DFT results

Compound, Symmetry, Case, Method, Néel temperature by the fit to orders [K], experiment
BaMn3CuAs3, "Cmmm, #65", transition: Néel, "r²SCAN fit to orders, Monte Carlo", 499, -
BaMnSbAs, Imm2, transition: Néel, "r²SCAN fit to orders, Monte Carlo", 337, -
NiCO3, "R-3c, #167", transition: Néel, "r²SCAN+U fit to orders, Monte Carlo", 17, Néel temperature = 25 K
RbNaIrO4, "P-1, #2", transition: Néel, "r²SCAN fit to orders, Monte Carlo", 127, -